First-principles data

With PET-OMat-S (machine-learned potential), we obtain for Al7NAs6 in R3 an energy of formation of -0.53 eV/atom.